First-principles data

When an aluminum-site vacancy in calcium titanate-type magnesium aluminate is calculated with r²SCAN with HSE06 band edges, the trap level Et − Ev (-2/-3) is 2.94 eV and the trap depth Ec − Et (-2/-3) is 4.18 eV. When a selenium-on-chlorine substitution in monoclinic C7H6Cl2N4 (#14) (site 4e at 0.39 0.1 0.78) is calculated with HSE06, the trap level Et − Ev (+1/0) is 0.71 eV, the trap depth Ec − Et (+1/0) is 2.94 eV, the trap level Et − Ev (0/-1) is 2.46 eV and the trap depth Ec − Et (0/-1) is 1.19 eV. We ran HSE06 on B vacancy in LuBi(BO3)2 (R-3) (remark: further charges may be stable) and found that its trap level Et − Ev (+2/+1) is 0.62 eV, its trap depth Ec − Et (+2/+1) is 4.63 eV, its trap level Et − Ev (+1/-1) is 1.58 eV, its trap depth Ec − Et (+1/-1) is 3.67 eV, its trap level Et − Ev (-1/-3) is 1.89 eV and its trap depth Ec − Et (-1/-3) is 3.36 eV. We ran r²SCAN with HSE06 band edges on a gallium-site vacancy in chalcopyrite copper gallium diselenide (remark: further charges may be stable) and found that its trap level Et − Ev (0/-1) is 0.03 eV, its trap depth Ec − Et (0/-1) is 1.32 eV, its trap level Et − Ev (-1/-2) is 0.33 eV, its trap depth Ec − Et (-1/-2) is 1.02 eV, its trap level Et − Ev (-2/-3) is 0.63 eV and its trap depth Ec − Et (-2/-3) is 0.72 eV.